formula & space group & case & method & volumetric strain at a shear strain of 1.4% [%] & volumetric strain at a shear strain of 3.5% [%] & volumetric strain at a shear strain of 7% [%] & volumetric strain at a shear strain of 10.5% [%] & volumetric strain at a shear strain of 14% [%] & volumetric strain at a shear strain of 17.5% [%] \\
\hline
InP (indium monophosphide) & F$\bar{4}$3m, cubic & ordered substitutional alloy with Al occupying 1/8 of the In sites, electrically neutral F$\bar{4}$3m cell of In$_{7}$AlP$_{8}$, shear loading along [11$\bar{2}$] on (111), fully relaxed apart from the imposed shear & DFT (r2SCAN) & 0.0 & 0.0 & -0.2 & -0.3 & -0.6 & -1.0 \\